## pristine Co(0001), reaction [C5H7O2]* + Hf(NMe2)4 → NMe2* + [C5H7O2]Hf(NMe2)3* (Hf(NMe2)4 = tetrakis(dimethylamido)hafnium) at a full inhibitor layer of acetylacetone (enol) (bound by Hacac → C5H7O2* + ½ H2; 2.7 per nm²), supercell area of 1.47 nm²
rev-vdW-DF2//r²SCAN+rVV10 results
remark: not checked against measurements; other bonds change too
reaction energy (from the separated reactants to the adsorbed products): 0.91 eV

## bare (010) surface of NiSi (space group Pnma, b < a and b < c), surface Ni atom (bonded to 6 Si, and to Ru of the adsorbate; 1.2 Å below the adsorbate-free surface's top heavy atom) beside intact adsorbed RuO4, surface concentration Γ = 0.89 nm⁻²
PBEsol ΔSCF on r²SCAN+rVV10 geometries results
remark: its lab check passed, but had no case like this; the thin slab distorts; the surface is metastable, as it has a lower form; partly dissociated, with a bond stretched by over 18%; its calibration, in a metal, may not carry over; at best metastable, as a reacted form is lower
core-level Ni 2p3/2 binding energy (from the Fermi level, calibrated to one measured line): 853.16 eV

## amorphous SiO₂ with 4.1 OH per 100 Å² of surface, reaction acetone → C3H6O* (in which the surface's O-Si bond parts), 10 Pa gas pressure, 1.45 nm² cell
transition-state theory on r²SCAN+rVV10 results
remark: this method missed its lab check on sticking probabilities; one patch of a glass that a learned potential made; the slab has a lower form; with estimated vibrations
Arrhenius activation energy of the reaction from the adsorbed state (250 °C): 1.98 eV
log10 of the prefactor of the reaction from the adsorbed state in s⁻¹ (250 °C): 11.3
log10 of the rate constant of the reaction from the adsorbed state in s⁻¹ (250 °C): -7.8
log10 of the reverse rate constant in s⁻¹ (250 °C): -7.2
log10 of the reaction probability per collision (250 °C): -15.1

## lone Si ad-atom directly on GaN(101̄0), with no layer in between
transition-state theory on HSE06//r²SCAN+rVV10 with r²SCAN+rVV10's prefactor results
remark: the same calculation in r2SCAN+rVV10 missed its lab check on barriers; the adatom is metastable, as it's lower once it enters or rearranges the surface
rate per path of hopping in the second easiest direction (25 °C): 1e-25 s⁻¹
rate per path of hopping in the second easiest direction (100 °C): 3.5e-18 s⁻¹
rate per path of hopping in the second easiest direction (250 °C): 1.4e-09 s⁻¹
rate per path of hopping in the second easiest direction (400 °C): 7.9e-05 s⁻¹

## gas-phase reaction Al(CH3CH(CH3)O)(CH3)2 + SiH(NH2)3 → AlH(CH3CH(CH3)O)(CH3) + Si(CH3)(NH2)3, second reactant: a molecular model of a hydride on nitride; surface modeled: silicon nitride
r²SCAN-D4//ωB97X-D3(BJ) results
remark: not checked against measurements; the pair has a much lower bound form, so the molecule may stay on the site instead
reaction enthalpy at 298 K: -2.8 kJ/mol

## zinc-blende SiGe (space group F-43m), Mn on Si's site, an ordered alloy, net spin 3 μB at charge 0 and 4 μB at charge -1
HSE06 results
remark: may be a broken-symmetry spin state
mass-weighted displacement ΔQ between the charge states (0/-1): 1.93 amu^½ Å
largest displacement of an atom between the charge states (0/-1): 0.08 Å

## amorphous In-Zn oxide (In:Zn = 1:3), O atom (bonded to 3 In and 1 Zn; 1.59 Å from the defect) at interstitial H (charge -1; as a hydroxyl; nearest metals In at 2.3 Å, Zn at 2.4 Å, Zn at 2.6 Å, In at 2.7 Å and Zn at 2.7 Å)
HSE06 on r²SCAN geometries results
remark: such values missed their lab check; a learned potential made the glass; it may ionize in a larger cell; metals trap two of the electrons, and in HSE06 such forms are almost never as stable as charge +1
quadrupole coupling C_Q of ¹⁷O: 1.94 MHz

## coherently strained Cu on Os(0001), coverage of 1 monolayer
r²SCAN+rVV10 results
work function: 4.71 eV
shortest distance from the first layer to substrate Os: 2.61 Å
Bader charge per atom of the first layer: 0.03 e
magnitude of the top layer's Hirshfeld spin moment per atom: 0.00 μB
top layer's d-band centre relative to the Fermi level: -2.51 eV